First-principles data

With ωB97M-V/SMD//B3LYP-D4, we obtain for the second intermediate in the aqueous cleavage of the In-P bond of In(OH)2(H2O)-PH2 (a cluster model of InP) by HBr (3 further explicit waters, etchant at 1 mol/L, its parts already together, a path on which the metal first binds the new group; at this point: with the bond whole and a new group other than water on the metal) a Wiberg bond index (WBI) for the In-P bond to the departing group of 0.45, a partial charge on the central In from IAO population analysis of 1.31 e, an IAO-derived partial atomic charge on the P being displaced of 0.20 e and an In–Br Wiberg index for the newly created bond of 0.73.

With ωB97M-V/SMD//B3LYP-D4, we obtain for the second TS of hydrolytic In–P bond scission by H2O in aqueous In(OH)2(H2O)-PH2 (a molecular model of InP) (1 further explicit water, in pure water, hydrolysis; at this point: In-P breaks) a Wiberg bond index (WBI) for the In-P bond to the departing group of 0.20 and an IAO-derived partial atomic charge on the P being displaced of 0.11 e.

Calculations on the fourth transition state in the aqueous cleavage of the In-P bond of In(OH)2(H2O)-PH2 (a cluster model of InP) by acetic acid (3 further explicit waters, etchant at 1 mol/L, a path on which the metal first binds the new group; at this point: In-O breaks) with ωB97M-V/SMD//B3LYP-D4 yield a Wiberg bond index (WBI) for the In-P bond to the departing group of 0.49, a partial charge on the central In from IAO population analysis of 1.45 e and an IAO-derived partial atomic charge on the P being displaced of 0.22 e.

Calculations on the first saddle point on the reaction path for In–P bond rupture by HF in water-solvated InCl2(H2O)-PH2 (cluster model for InP) (3 further explicit waters, etchant at 1 mol/L, a path on which the metal first binds the new group; at this point: H transfer) with ωB97M-V/SMD//B3LYP-D4 yield a Wiberg bond index (WBI) for the In-P bond to the departing group of 0.66, a partial charge on the central In from IAO population analysis of 1.18 e and an IAO-derived partial atomic charge on the P being displaced of -0.01 e.